## OH-terminated SiO2(101) (α-cristobalite, single silanols, 4.9 OH nm⁻²), etch step (*O)3Zr(OH) + HCl(g) → (*O)3ZrCl + H2O(g) (HCl replacing OH; Zr in place of the reacting Si atom), supercell cross-section 1.63 nm²
HSE06-D3(BJ)//r2SCAN+rVV10 with a CCSD(T) cluster correction results
remark: not checked against measurements
adsorption energy of the pre-reaction complex (negative if exothermic): -0.53 eV

## substitutional carbon defect (C_Si) near the SiO2-on-SiC interface (4H polytype, (1-100) plane), 0.3 Å from interface 2 inside the 4H-SiC, coordinated by 3 C and 1 O
r2SCAN meta-GGA results
remark: one site in one model; shallow levels aren't counted; includes a wider rearrangement of the stack
stable charge state at the VBM of 4H-SiC: 2 e
stable charge q for a Fermi energy at the 4H-SiC conduction-band edge: 0.00 e

## alpha-Al2O3 (space group R-3c), Ca on Al's site next to Ca on Al's site, charge -1, spin 1/2, about C1 symmetry, nucleus: O with 3 Al at 1.85 to 1.96 Å and 1 Ca at 2.40 Å, 2.2 Å from the atom with the most spin
HSE06 hybrid DFT results
p-orbital spin population in the atom's PAW sphere: 0.364 electrons

## MoO2(C5H7O2)2 on the Mo(110) surface precovered with 14.3 Al per nm², 1.75 nm² cell, acac: acetylacetonate
optB88-vdW//rev-vdW-DF2 results
remark: the same calculation in rev-vdW-DF2 missed its lab check on clean surfaces; an adsorbed state may be short-lived
adsorption energy difference from the bare surface (positive if weaker): 0.55 eV

## near-interfacial O_i defect in an a-HfO2/a-InGaZnO4 stack, 0.7 Å deep in amorphous InGaZnO4 measured from interface 2, +1 state with 1 Hf, 1 In and 1 O neighbours, -2 state with 2 Hf and 1 In neighbours
TASK results
remark: one site in one model; the glass itself may hold the carrier; the defect moves or rebonds away from this site; the same calculation in HSE06 missed its lab check
trap energy E_T − E_V for the 0/-2 transition, with respect to the a-InGaZnO4 valence band: 1.67 eV

## reaction RuCp2* + H* → Ru(Cp)* + CpH* on Al/Ru-terminated RuAl(110)
rev-vdW-DF2 results
remark: this method puts whole depositions too far uphill
energy of reaction with all species adsorbed separately: -1.62 eV

## theta-phase CuAl2, (101)[010] symmetric tilt GB, Ge on Cu site, area per solute atom of 0.92 nm²
DFT (PBEsol) results
remark: not checked against measurements; a lower structure of the clean boundary exists
ΔW_sep per solute atom (Rice-Wang), solute at the most stable site of either fracture surface, negative for embrittlement: -0.94 eV

## cadmium-doped zinc blende ZnS, 33.3 at.% on the cation sublattice, unstressed, disorder represented by a single Zn32Cd16S48 quasirandom cell
DFT (PBEsol) results
remark: not checked against measurements
total energy relative to the wurtzite structure: -5.2 meV per formula unit

## gas-phase oxidative addition Ru(acac)2(CO) + HI → RuH(acac)2I(CO), acac: acetylacetonate
ωB97X-D3(BJ) results
relative entropy ΔS of the singlet TS in step 2 of 2 at 298 K and 1 bar (separated reactants as zero): -155.6 J/(mol K)
change in zero-point energy from the free reactants to the transition state of step 2 of 2 on the singlet surface: 8.2 kJ mol⁻¹

## amorphous In-Ga-O with In:Ga = 1:2, Ga atom (bonded to 5 O; 3.10 Å from the defect) at interstitial H (charge +1; as a hydroxyl; nearest metals Ga at 2.6 Å, Ga at 2.6 Å, Ga at 2.7 Å, Ga at 3.1 Å and In at 3.3 Å)
LAK on r2SCAN geometries results
remark: such values missed their lab check; a learned potential made the glass; includes a lasting rearrangement of the glass
⁷¹Ga quadrupole coupling C_Q (eQV_zz/h): -11.5 MHz

## oxidative addition of CH3CH2I to Ir(hfac)(CO)2 in the gas phase, giving Ir(C2H5)(hfac)I(CO)2, hfac: hexafluoroacetylacetonate
PW6B95-D3(BJ)//ωB97X-D3(BJ) results
remark: the same calculation in ωB97M-V missed its lab check on activation energies; backside and radical paths weren't searched
enthalpy of activation at 298 K (singlet pathway, from separated reactants): 136.4 kJ mol⁻¹

## copper (space group Fm-3m, No. 225), unsupported (111) film with a thickness of 0.62 nm, made, thickness: 3 atomic layers, top-side adsorbate: ordered O at 9 atoms/nm², temperature: 300 K, transport direction: [1-21]
PBEsol on rescaled r2SCAN geometries results
remark: not checked against measurements; functionals differ widely on its moments
ballistic Landauer conductance per unit width at μ − E_F = +0.1 eV: 5.43 G₀/nm